First-principles data

BiTaS4 in Cm by r2SCAN+D3(BJ)-ATM (remark: doubtful) -> density of states within about 0.4 eV of the Fermi level 0.159 states/eV per atom
ordered W0.5Mo0.5Ge0.25Si1.75 in Pm, neutral silicon-site vacancy (V_Si) (site 1 of 7), simulation box of 24 atoms by GGA-PBEsol -> density of states within about 0.4 eV of the Fermi level 0.380 states/eV per atom
filled skutterudite SrFe4Sb12 by GGA-PBE (remark: doubtful) -> density of states within about 0.4 eV of the Fermi level 0.523 states/eV per atom, spin polarisation near the Fermi level -63.75 %
Ti5V3Si8 in Cmmm by DFT-LDA -> density of states within about 0.4 eV of the Fermi level 0.690 states/eV per atom
tantalum(IV) sulfide (TaS2), sulfur-site selenium (Se_S) in a sheet, 1/24 substitution by GGA-PBE -> density of states within about 0.4 eV of the Fermi level 0.444 states/eV per atom
ordered Sn0.125Ge0.625Si0.25 in P3m1, neutral tin-site vacancy (V_Sn), simulation box of 32 atoms by GGA-PBEsol -> density of states within about 0.4 eV of the Fermi level 0.242 states/eV per atom
Au2Cu in P-3m1, neutral hydrogen interstitial (H_i), simulation box of 27 atoms by GGA-PBEsol -> density of states within about 0.4 eV of the Fermi level 0.282 states/eV per atom
Hf3Zr3N4 in Cm, O substituting for N (site 4 of 4), 25% O by WC -> density of states within about 0.4 eV of the Fermi level 0.454 states/eV per atom
TiNb3 in Fm-3m by GGA-PBE -> density of states within about 0.4 eV of the Fermi level 1.643 states/eV per atom, shear modulus (Hill average) 21.89 GPa, Young's modulus (Hill average) 62.68 GPa, highest zone-centre vibration of the computed cell 210.6 cm⁻¹, energy of mixing from Nb and Ti in the Im-3m structure 9.004 meV/atom [lab value: Ti0.25Nb0.75 (alloy, Im-3m): Young's modulus 104 GPa (298 K, dynamic impact)]
hexagonal magnesium diboride, magnesium-site gallium (Ga_Mg), 1/8 substitution by r²SCAN -> density of states within about 0.4 eV of the Fermi level 0.200 states/eV per atom
Ni4MnCu3 in I4/mmm by GGA-PBE (remark: doubtful) -> density of states within about 0.4 eV of the Fermi level 0.900 states/eV per atom, spin polarisation near the Fermi level -18.83 %
ordered Ta0.5Nb0.5SSe in P3m1 by PBE+D3(BJ) (remark: doubtful) -> density of states within about 0.4 eV of the Fermi level 0.668 states/eV per atom
hcp nickel, substitutional copper impurity (Cu_Ni), doped with 2.78% copper by GGA-PBEsol -> density of states within about 0.4 eV of the Fermi level 1.609 states/eV per atom, spin polarisation near the Fermi level -70.10 %, net spin moment of the cell 22.42 μB, largest spin moment on one atom 0.693 μB
TiNbAlC in P-6m2 by WC -> density of states within about 0.4 eV of the Fermi level 0.344 states/eV per atom
W3Ge2Si4 in C2/m, Sb substituting for Si (next to 2 Ge, 3 Si and 5 W), 1 in 12 by GGA-PBE -> density of states within about 0.4 eV of the Fermi level 0.212 states/eV per atom
SnGe in F-43m, In substituting for Sn, 1 in 16 by GGA-PBEsol (remark: doubtful) -> density of states within about 0.4 eV of the Fermi level 0.120 states/eV per atom
NbW3 in Fm-3m by r²SCAN -> density of states within about 0.4 eV of the Fermi level 0.379 states/eV per atom, energy of mixing from Nb and W in the Im-3m structure -45.89 meV/atom
Zr4Mo4S15Br in P3m1 by vdW-DF-C09 (remark: doubtful) -> density of states within about 0.4 eV of the Fermi level 0.260 states/eV per atom
FeNiB in Ima2, neutral B-on-Ni antisite, 24-atom cell by r²SCAN -> density of states within about 0.4 eV of the Fermi level 0.489 states/eV per atom, spin polarisation near the Fermi level -45.28 %, net spin moment of the cell 19.15 μB, largest spin moment on one atom 2.447 μB
TaWS2Se2 in P3m1, sulfur-site phosphorus (P_S) (next to 3 W), 1/8 substitution by rev-vdW-DF2 -> density of states within about 0.4 eV of the Fermi level 0.483 states/eV per atom
zirconium mononitride (ZrN) in P63/mmc by optB88-vdW -> density of states within about 0.4 eV of the Fermi level 0.276 states/eV per atom
RhPt in P4/mmm by r²SCAN -> density of states within about 0.4 eV of the Fermi level 1.583 states/eV per atom
ZrTi2N3 in P-3m1, zirconium-site niobium (Nb_Zr), doped with 25% niobium by LDA (VWN) -> density of states within about 0.4 eV of the Fermi level 0.412 states/eV per atom
TaSeS in P3m1 by DFT-LDA -> density of states within about 0.4 eV of the Fermi level 0.474 states/eV per atom
ordered TiGa0.5Al0.5 in Pmmm by GGA-PBEsol -> density of states within about 0.4 eV of the Fermi level 0.825 states/eV per atom
ordered Sn0.25Ge0.75 in P3m1, neutral germanium self-interstitial (Ge_i), simulation box of 36 atoms by revTPSS -> density of states within about 0.4 eV of the Fermi level 0.169 states/eV per atom
ordered Ta0.5Nb0.5STe in P-6m2, neutral niobium-site vacancy (V_Nb), simulation box of 24 atoms by GGA-PBE (remark: doubtful) -> density of states within about 0.4 eV of the Fermi level 0.575 states/eV per atom
PdGa2Al2Ge in R3m, neutral gallium antisite on the aluminum site (Ga_Al) (10-fold site), simulation box of 24 atoms by GGA-PBEsol -> density of states within about 0.4 eV of the Fermi level 0.325 states/eV per atom
Ti2GeSi3 in P2, Nb substituting for Ti (next to 2 Ge and 8 Si), 6.25% Nb by GGA-PBE -> density of states within about 0.4 eV of the Fermi level 0.323 states/eV per atom
fluorite-type nickel disilicide, nickel-site iron (Fe_Ni), 1/8 substitution by r²SCAN -> density of states within about 0.4 eV of the Fermi level 0.186 states/eV per atom
TiIrO4 in Cmmm, neutral nitrogen interstitial (N_i), simulation box of 24 atoms by GGA-PBE -> density of states within about 0.4 eV of the Fermi level 0.329 states/eV per atom
rocksalt niobium(IV) carbide in Fm-3m, neutral niobium-site vacancy (V_Nb), simulation box of 32 atoms by r²SCAN -> density of states within about 0.4 eV of the Fermi level 0.335 states/eV per atom